Calculated properties

Formula	Symmetry	System	Functional	Specific surface energy [J m⁻²]
Zr6CuAs2	P-62m	(10-10) surface, ending in Zr over As, Zr and Zr2Cu	r2SCAN	1.69